Simulation summary

Task: estimate the r2SCAN+rVV10 result for Te6Zr5 in P-3m1.
Answer: volumetric mass density 7.14 g/cm^3, energy relative to the most stable decomposition products 21 meV per atom, cohesive energy 5.14 eV atom⁻¹ and density of states at the Fermi level 0.50 per eV per atom

Task: estimate the r2SCAN result for Al8Mo4SiZn3 in P4/mmm.
Answer: volumetric mass density 5.86 g/cm^3, energy relative to the most stable decomposition products 65 meV per atom, cohesive energy 4.03 eV atom⁻¹ and density of states at the Fermi level 0.15 per eV per atom

Q: What does r2SCAN+rVV10 give for Cs2NO3ScTi in P2_1/m?
A: The volumetric mass density is 4.81 g/cm^3, the energy relative to the most stable decomposition products is 49 meV per atom and the cohesive energy is 5.53 eV atom⁻¹.

Q: What does r2SCAN+rVV10 give for P2Rb4S6 in P2_1/c?
A: The volumetric mass density is 2.78 g/cm^3, the energy relative to the most stable decomposition products is -27 meV per atom and the cohesive energy is 3.53 eV atom⁻¹.

Task: estimate the r2SCAN+U result for AlTi3O8 in P-1 (no spin).
Answer: volumetric mass density 3.62 g/cm^3

Task: estimate the r2SCAN+rVV10 result for MgTe in P6_3/mmc.
Answer: volumetric mass density 4.85 g/cm^3 and cohesive energy 3.16 eV atom⁻¹
Measurements on MgTe (phase not stated) find a cohesive energy of 2.86 eV per atom (heats of formation). Measurements on MgTe (wurtzite, P63mc) find a density of 3.85 g/cm³.

Q: What does r2SCAN give for Ca2HfNiO6 in P2_1/c?
A: The volumetric mass density is 6.11 g/cm^3, the energy relative to the most stable decomposition products is 51 meV per atom and the cohesive energy is 5.96 eV atom⁻¹.

Task: estimate the r2SCAN result for MoO6W in P-1.
Answer: volumetric mass density 5.87 g/cm^3, energy relative to the most stable decomposition products 8 meV per atom and cohesive energy 6.01 eV atom⁻¹

Q: What does r2SCAN give for B8Ni7Pd2 in C2/m?
A: The volumetric mass density is 8.05 g/cm^3, the energy relative to the most stable decomposition products is 39 meV per atom, the cohesive energy is 5.53 eV atom⁻¹ and the density of states at the Fermi level is 0.27 per eV per atom.

Task: estimate the r2SCAN result for Be8LaN8NaSr2 in P422.
Answer: volumetric mass density 3.77 g/cm^3, energy relative to the most stable decomposition products 11 meV per atom and cohesive energy 5.04 eV atom⁻¹

Q: What does r2SCAN give for Sc2Ir2O7 in Fd-3m?
A: The volumetric mass density is 8.14 g/cm^3, the energy relative to the most stable decomposition products is 87 meV per atom, the cohesive energy is 6.02 eV atom⁻¹ and the density of states at the Fermi level is 0.23 per eV per atom.

Q: What does r2SCAN give for As4S2Sc5 in C2/m?
A: The volumetric mass density is 4.18 g/cm^3, the energy relative to the most stable decomposition products is 136 meV per atom, the cohesive energy is 5.00 eV atom⁻¹ and the density of states at the Fermi level is 0.36 per eV per atom.